First-principles data

Hf3TaAl2C2 in P-3m1, trigonal, ordering with P-3m1 symmetry, 17% of pairs unlike | DFT (LDA) (remark: doubtful: it includes the strain energy of another functional's geometry) | energy of formation: -0.70 eV/atom
Sc5GaTe4 in I4/m, tetragonal, pressurized to 1 GPa | DFT-r2SCAN | volume: 24.5 Å³/atom
CdHg7S5Se3 in P3m1 | SevenNet-0 (machine-learned potential) (remark: without LO-TO splitting) | top optical phonon: 258 cm-1
Co2NiPtAl4 in Pmm2, orthorhombic | DFT (LDA) (remark: doubtful: it includes the strain energy of another functional's geometry) | energy of formation: -0.72 eV/atom
TlPb2F5 in I4/mmm, tetragonal | DFT (LDA) | volume: 16.6 Å³/atom
CeNiGe in P6_3/mmc, hexagonal | DFT-PBEsol | onset of strong absorption (10 per μm): 0.312 eV | reflectance at 589 nm: 52.88 % | refractive index at 589 nm: 2.913 | extinction coefficient at 589 nm: 3.068 | refractive index at 193 nm: 1.858 | extinction coefficient at 193 nm: 2.370
LaSn2BiO6 in R-3, rhombohedral, under uniaxial strain of +1.5% in the [11-20] direction, other dimensions fixed | DFT-r2SCAN | calculated band gap: 1.46 eV
LaPt2Ni in P4/mmm | DFT-PBEsol | elastic constant C13: 122.4 GPa | elastic constant C33: 238.0 GPa | elastic constant C44: 59.33 GPa | Poisson's ratio (Hill average): 0.333 | longitudinal speed of sound in a polycrystal: 4.034 km/s | transverse speed of sound in a polycrystal: 2.020 km/s
C30H18 in P2_1/c, monoclinic | HSE06+D3 | calculated smallest direct gap: 3.331 eV | hole mass (harmonic mean over directions): 1.456 m_e
Hf4MnRh3 in P4/mmm, tetragonal, +2.4% uniaxial deformation along [110] | r²SCAN+rVV10+SOC | volume: 16.7 Å³/atom
W2Ru7Co3 in Pm | DFT-PBEsol | density: 13.40 g/cm³ | mean distance to the nearest neighbour: 2.577 Å | lattice constant a: 4.605 Å | lattice constant b: 2.674 Å | lattice constant c: 12.60 Å | β of the conventional cell: 90.15 °
TiMoS2Se2 in P3m1, +3% uniaxial strain along [11-20], other dimensions held | r²SCAN+rVV10 | density of states within about 0.2 eV of the Fermi level: 0.273 states/eV per atom
Ga8TeSe4S3 in P3m1, trigonal, pressurized to 1 GPa | HSE06+D3 | lattice constant a: 3.714 Å | lattice constant c: 31.60 Å | density: 4.828 g/cm³ | mean distance to the nearest neighbour: 2.418 Å | shortest distance from S to its first shell of neighbours: 2.366 Å | longest distance from S to its first shell of neighbours: 2.366 Å
C16H22Br6F2As2Sn in P-1 | r²SCAN+D3(BJ) (remark: without LO-TO splitting) | top optical phonon: 3207 cm-1
Ag2Ni in P-3m1, trigonal | r²SCAN+rVV10 | density of states within about 0.2 eV of the Fermi level: 0.645 states/eV per atom | mean Fermi velocity: 4.708 10⁵ m/s
SrCu2PbSb2 in P-3m1, trigonal | MS-PBEl | density of states within about 0.2 eV of the Fermi level: 0.201 states/eV per atom